DFT results

Calculations on the ZrAu2Ga(110) surface (Fm-3m) (4.6 Å film) with r²SCAN+rVV10+SOC yield a work function Φ of 4.42 eV.

Calculations on CaSiN2 (I-42d) with PET-OMat-S (machine-learned potential) yield a ΔEf of -1.28 eV per atom.

With r²SCAN+D3(BJ)-ATM, we obtain for the Ti2TaNb8(110) surface (C2/m) (8.6 Å film) an electronic density of states near the Fermi level (within about 0.2 eV) of 1.339 states/eV per atom.

With DFT-r2SCAN, we obtain for the Lu_Sc defect (14-fold site) in Sc4PtPd2Zn (R-3m) (1 in 16) an electronic density of states near the Fermi level (within about 0.4 eV) of 0.649 states/eV per atom.

With DFT-HSE06, we obtain for the Ta5Mo(10-10) surface (P-3m1) (8.0 Å film) a calculated band-gap energy of 0.00 eV.

Calculations on the Mg_Zn defect (site 2 of 2) in Sr4Pd5Zn3 (P-6m2) (1 in 9) with DFT-r2SCAN yield a lattice parameter a of 4.429 Å, a unit-cell edge length c of 16.95 Å, a doped-site bond distance d_avg, averaged over the 3 nearest neighbours of 2.616 Å and a ΔV_atom/V_atom of 0.922 %.

With r²SCAN0, we obtain for Ba3Tb2O5Cl2 (I4/mmm) (remark: doubtful) a calculated widest band gap in the vicinity of the Fermi level of 4.326 eV.

Calculations on the neutral Mg_Ga defect in MgYGaS4 (Imma) (28-atom cell) with DFT-r2SCAN yield a calculated widest band gap in the vicinity of the Fermi level of 1.180 eV and a calculated energy separation between the highest filled and lowest empty states of 0.000 eV.

Calculations on the Ru4NiSi5(100) surface (C2/m) (11.7 Å film) with HISS yield a calculated band-gap energy of 0.00 eV.

With AM05, we obtain for CsRbRuCl4Br2 (I-4m2) an atomic volume of 30.5 Å3/atom.

With DFT-PBEsol, we obtain for Ni8CuAu (C2/m) (remark: doubtful: it relaxed to a cell whose proportions differ from the given one's by over 8%) an electronic density of states near the Fermi level (within about 0.4 eV) of 1.435 states/eV per atom, a spin polarisation near the Fermi level of -58.86 %, a Voigt–Reuss–Hill shear modulus of 84.30 GPa, a Young's modulus (Voigt–Reuss–Hill average) of 223.6 GPa, a maximum phonon frequency at Γ (simulation cell) of 292.4 cm^-1 and a maximum atom-resolved spin moment of 0.649 μB.

With DFT-HSE06, we obtain for the (100) surface of NiIn3 (P42/mnm) (6.8 Å film) a work function Φ of 4.11 eV.

Calculations on a neutral N vacancy in TaMo2N3 (P-31m) (36-atom cell, from the pure elements) with MACE-MPA-0 (machine-learned potential) yield an E_form of 1.65 eV.

Calculations on Ti2NbAl9 (Immm) with optB88-vdW yield an electronic density of states near the Fermi level (within about 0.4 eV) of 0.372 states/eV per atom.

Calculations on TiIrSi (P-6m2) with DFT-PBEsol yield a C33 of 371.8 GPa, a C44 of 74.32 GPa, a Poisson's ratio (Voigt–Reuss–Hill average) of 0.321, a vL (polycrystal) of 5.758 km/s, a S-wave velocity of the polycrystalline material of 2.954 km/s and a θD from the mean sound velocity of 407.5 K.

With DFT-HSE06, we obtain for the (100) surface of CdHgS2 (Pna21) (10.8 Å film) a calculated minimum direct band gap of 1.813 eV.

Calculations on the (100) surface of Cs2SbOF5 (I4mm) (9.5 Å film) with DFT-PBEsol yield an electron affinity χ of 3.04 eV.

With OFR2, we obtain for the Sn_Ge defect (8-fold site) in Pd25Ge9 (P-3) (1 in 9) an electronic density of states near the Fermi level (within about 0.4 eV) of 0.439 states/eV per atom.

With r²SCAN+rVV10, we obtain for the neutral Cr_Ti defect in Cr2TiHf2N5 (R-3m) (40-atom cell) an electronic density of states near the Fermi level (within about 0.4 eV) of 0.294 states/eV per atom, a spin polarisation near the Fermi level of -3.65 % and a maximum atom-resolved spin moment of 2.506 μB.

Calculations on V3MoRu12 (Imm2) with DFT-PBEsol yield a θD from the mean sound velocity of 495.7 K.

With rev-vdW-DF2, we obtain for the neutral V_Ag defect in PtAgCu6 (P4/mmm) (32-atom cell, from the pure elements) (remark: doubtful: it includes the strain energy of another functional's geometry) an E_form of 1.06 eV.

Calculations on the (11-20) surface of InAl3N2P2 (P3m1) (7.0 Å film) with HSEsol yield a calculated band-gap energy of 1.63 eV.

Calculations on the Rh2Cu2Zn3(0001) surface (R-3m) (18.1 Å film) with MS-PBEl (remark: doubtful: it includes the strain energy of another functional's geometry) yield a surface energy per unit area of 1.46 J m⁻².

Calculations on the Ag2SO3(001) surface (P21/c) (4.7 Å film) with DFT-PBEsol yield an ionisation energy of 5.89 eV.

With DFT-r2SCAN, we obtain for CdSn3Se4 (R-3m) an atomic volume of 26.2 Å3/atom.

With DFT-PBEsol, we obtain for the Pb_Ba defect in Ba2Sc2O5 (Pbam) (1 in 8) an energy of substitution of 3.84 eV.

Calculations on Sb substituting for Si in A15 Mo3Si (Pm-3n) (1 in 8) with SCAN+rVV10 (remark: doubtful: it includes the strain energy of another functional's geometry) yield an energy of substitution of 1.73 eV.

Calculations on La3InO3 (C2/m) with rev-vdW-DF2 (remark: doubtful) yield an electronic density of states near the Fermi level (within about 0.4 eV) of 0.311 states/eV per atom.

With DFT-HSE06, we obtain for the (100) surface of TaW4Mo4 (I4/mmm) (4.7 Å film) a work function Φ of 3.81 eV.

Calculations on the (110) surface of B2CS (I-42d) (7.3 Å film) with r²SCAN+rVV10 yield a surface energy per unit area of 2.01 J m⁻².

Calculations on the Y_Ba defect (site 1 of 2) in 6H-BaRuO3 (1 in 6) with r²SCAN+rVV10 yield an energy of substitution of -0.89 eV.

With DFT-PBEsol, we obtain for S substituting for P (site 2 of 5) in B6P5As (Cm) (1 in 10) an energy of substitution of 1.54 eV.